In3Rh9Si2Y3 (space group P-62m); DFT-r2SCAN; nearest neighbours (Rh–Si) 2.39 Å; nearest neighbours (Rh–In) 2.71 Å; nearest neighbours (Y–Rh) 2.84 Å
Cr2V3W6 (space group C2/m); DFT-r2SCAN; nearest neighbours (Cr–Cr) 2.52 Å; nearest neighbours (V–W) 2.62 Å; nearest neighbours (W–W) 2.67 Å
C6H6N2O (space group P2_1/c); r2SCAN+rVV10; nearest neighbours (H–N) 1.02 Å; nearest neighbours (C–H) 1.08 Å; nearest neighbours (C–O) 1.24 Å; nearest neighbours (C–N) 1.34 Å; nearest neighbours (C–C) 1.38 Å
C14H16AlNS2 (space group P-1); r2SCAN+rVV10; nearest neighbours (H–C) 1.08 Å; nearest neighbours (N–C) 1.33 Å; nearest neighbours (C–C) 1.37 Å; nearest neighbours (C–S) 1.71 Å; nearest neighbours (Al–C) 1.98 Å
AmMnS3 (space group Pnma); DFT-r2SCAN; nearest neighbours (Mn–S) 2.35 Å; nearest neighbours (Am–S) 2.93 Å
Fe3IrSi4 (space group R3); DFT-r2SCAN; nearest neighbours (Fe–Si) 2.30 Å; nearest neighbours (Ir–Si) 2.38 Å
CuMg30NiO32 (space group P4/mmm); r2SCAN+U; nearest neighbours (Cu–O) 2.03 Å; nearest neighbours (Mg–O) 2.05 Å; nearest neighbours (Ni–O) 2.11 Å
CoIn2Y (space group Cmcm); DFT-r2SCAN; nearest neighbours (Co–In) 2.69 Å; nearest neighbours (Y–Co) 3.06 Å
Ag5Cl2F3 (space group C2/m); DFT-r2SCAN; nearest neighbours (Ag–F) 2.39 Å; nearest neighbours (Ag–Cl) 2.67 Å
CuI6U (space group C2); r2SCAN+rVV10; nearest neighbours (Cu–I) 2.60 Å; nearest neighbours (U–I) 2.89 Å
trititanium aluminide (space group Pmmn); DFT-r2SCAN; nearest neighbours (Ti–Ti) 2.77 Å; nearest neighbours (Ti–Al) 2.80 Å
Ba2CaIn2O6 (space group I4/mmm); DFT-r2SCAN; nearest neighbours (In–O) 2.10 Å; nearest neighbours (Ca–O) 2.55 Å; nearest neighbours (Ba–O) 2.58 Å